First-principles data

According to r2SCAN, at 300 K with vibrations, Nb5CuSn3 [#193] has a phonon-corrected volume V at 300 K from the r2SCAN meta-GGA of 18.49 Å3/atom. According to DFT (r2SCAN), the (11-21) surface of Fe3InSi2 [P6/mmm] has a surface energy γ of 1.54 J/m². According to r2SCAN, for the best-conducting or the mean polarisation, BiCo2O6 [P-31m] (wavelength: 633, thickness: 10) (remark: above a zero of ε1 at 1.70 eV that is too damped to count) has an E_pl of the lowest plasmon mode (best-conducting or average polarization) of 8.27 eV. At the DFT (r2SCAN) level, CuGa3P2Se2 [#115] shows a BTE-calculated LTC along the a axis at 300 K using r2SCAN of 12.51 W/mK, a κ_lat,b (300 K, BTE, r2SCAN) of 12.51 W/mK, a c-axis phonon thermal conductivity κ_ph at T = 300 K (Boltzmann transport equation, r²SCAN meta-GGA) of 6.89 W/mK, a thermal-conductivity-weighted median phonon mean free path at 300 K from r2SCAN BTE calculations of 168.0 nm, an average lattice thermal conductivity κ_L at 300 K without isotope scattering (Boltzmann transport equation, r2SCAN) of 10.85 W/mK and a four-phonon (4ph) share of scattering among the phonons responsible for heat transport at 300 K from the Peierls–Boltzmann equation in r2SCAN of 12.4 %. At the derived from AMSET without the carriers' screening of phonons (r2SCAN's bands fitted to HSE06's, with spin-orbit coupling), and from the phonons' Boltzmann equation (r2SCAN) level, PbLa2S4 [#122] shows a maximum p-type thermoelectric figure of merit at 900 K (κ_L scaled from 300 K) of 1.21. According to DFT (r2SCAN), CoPtSn4 [#123] has a ρ of 9.64 g/cc, an energy above the convex hull of competing phases of 22 meV/atom, a cohesion energy of 4.11 eV atom⁻¹ and an electronic DOS g(E_F) of 0.27 per eV per atom. At the hybrid DFT (HSE06) level, α-Zn3V2O8 (temperature: 300) shows a lattice part of the thermal conductivity parallel to c at 300 K (Boltzmann transport theory, HSE06 hybrid DFT) of 2.82 W/mK. At the DFT (r2SCAN) level, Co3O4 [#227] shows a calculated smallest valence-to-conduction band separation at the same k-point of 1.32 eV. At the DFT (r2SCAN) level, SrNb6O16 [Amm2] shows a ΔE_f of -2.97 eV atom⁻¹. According to DFT (r2SCAN), a Ni3Pt2B2(101) slab [#12] (without spin polarization) has a work function of 5.24 eV. According to DFT (r2SCAN), Ca3Cu3Ga8 [Immm] has a net spin moment of 0.00 μB/atom. At the DFT (r2SCAN) level, CrB-type ScGa shows an rms group velocity of electrons at the Fermi energy of 3.85 10⁵ m/s, a plasma frequency along the a axis of 3.65 eV, a plasma energy along the b direction of 2.92 eV and a Drude plasma frequency for E ∥ c of 3.90 eV. According to DFT (r2SCAN), CuZn3InS5 [P1] has a ρ of 4.39 g/cc, an energy above the convex hull of competing phases of 11 meV/atom and a cohesion energy of 3.38 eV atom⁻¹. According to r2SCAN with independent particles and HSE06's gap, at long wavelengths, HP-Bi2O3 [#159] has a zero-frequency birefringence at the independent-particle level of 0.033 and a long-wavelength refractive index (IPA) of 2.42. Experimentally, Bi2O3 (cubic) has a refractive index of 2.42 (at 589 nm). According to DFT-PBEsol, a HfTiAl(11-20) slab [#194] has a surface energy γ of 1.94 J/m². At the DFT (r2SCAN) level, Ti8N2H [#12] shows a ΔE_f of -0.83 eV atom⁻¹. At the DFT (r2SCAN) level, SrLaMnSbO6 [#7] shows a ρ of 6.28 g/cc, an energy above the convex hull of competing phases of 32 meV/atom and a cohesion energy of 5.50 eV atom⁻¹. At the Boltzmann equation in r2SCAN level, CaFeF5 [#14] shows a relative coherence contribution to the lattice thermal conductivity at 300 K (BTE, r2SCAN) of 44.67 % and a mean fractional phonon linewidth at T = 300 K from r²SCAN Boltzmann transport calculations of 6.17 %. At the DFT (r2SCAN) level, L12 MnPt3 [#221] shows a ΔE_f of -0.52 eV atom⁻¹. At the DFT (r2SCAN) level, YCo3Ni2 [P6/mmm] shows a modulus of rigidity of 43 GPa and a Young's modulus of 116 GPa. At the hybrid DFT (HSE06) level, ordered Mg0.5Zn0.5Se [#31] shows a volume per atom of 24.7 Å3/atom. At the r2SCAN+U level, MgV4O10 [#2] (remark: without scattering by spins) shows a lattice thermal conductivity along the a axis at 300 K from the Boltzmann transport equation with r2SCAN+U of 7.69 W/mK, a b-axis lattice thermal conductivity κ_l at T = 300 K from Boltzmann transport theory at the r²SCAN+U level of 9.50 W/mK, a r²SCAN+U Boltzmann transport lattice thermal conductivity κ_lat along [001] at 300 K of 9.49 W/mK, a phonon thermal conductivity κ_ph in the direction where it is highest, from the Boltzmann equation with r2SCAN+U at 300 K of 10.61 W/mK and a directionally averaged isotopically pure lattice thermal conductivity κ_lat at 300 K from the Boltzmann transport equation with r²SCAN+U of 9.03 W/mK. At the DFT (r2SCAN) level, MgAs2O6 [#162] shows an electron effective mass for density of states calculations of 0.40 m_e, a hole DOS mass of 15.60 m_e, a smallest splitting between the lowest and next conduction bands near the conduction band minimum of 1.92 eV, an effective electron mass m_n* in the direction of lowest mass of 0.36 m_e, a maximum directional electron effective mass of 0.51 m_e and an energy separation between the CBM and the opposite-spin conduction band edge of 0.00 eV. According to r2SCAN+rVV10, Hf2Ni3 [#139] (remark: the magnetic order is undecided) has a net spin moment of 0.00 μB/atom. At the DFT (r2SCAN) level, Zr6N5 [#12] shows an electrical resistivity due to phonon scattering at 300 K in the direction of highest conductivity, calculated with r²SCAN of 38.21 μΩ·cm. According to the Boltzmann equation for a metal (r2SCAN, scaled by Ziman's formula, with PBEsol's spin-orbit correction), CaPtAl [#62] has a phonon contribution to the resistivity at 77 K from Ziman's formula with the r2SCAN functional and any spin-orbit coupling (SOC) correction of 5.48 μΩ·cm. According to DFT (r2SCAN), Na2Sr3Pt [Cmmm] has a volume per atom of 41.8 Å3/atom. According to phonons at Γ and the response to a field (r2SCAN), ordered CuAlTe0.5Se1.5 [#5] has a static relative permittivity supplied to AMSET of 9.3 and an effective energy of the polar optical phonons of 38 meV. At the DFT (r2SCAN) level, Ti2Nb2C3 [C2/m] shows a volume per atom of 12.1 Å3/atom. At the Boltzmann equation in the hybrid HSE06 level, CuV2O6 [#2] (remark: without scattering by spins) shows a lattice thermal conductivity anisotropy ratio κ_max/κ_min at 300 K (BTE, HSE06) of 2.52, a κ_L along the lowest-κ_L direction (HSE06, 300 K) of 2.32 W/mK and an average κ_L at 300 K (HSE06, BTE) of 4.16 W/mK. According to DFT (r2SCAN), TiWB2 [#26] has a ΔE_f of -0.82 eV atom⁻¹. At the DFT (r2SCAN) level, Zr3HgO [#63] shows an unscreened plasma frequency ω_p from the r²SCAN functional of 3.33 eV, a ρ(300 K) for 8 nm × 8 nm wire from r2SCAN of 35.4 μΩ·cm, a ρ_ph(77 K) from Ziman's formula with r2SCAN of 9.36 μΩ·cm, a r2SCAN Drude scattering time τ at 300 K of 7.8 fs, a r2SCAN phonon-limited TCR at 300 K of 0.364 % per K and a r2SCAN electrical resistivity anisotropy ratio (max/min) of 3.92.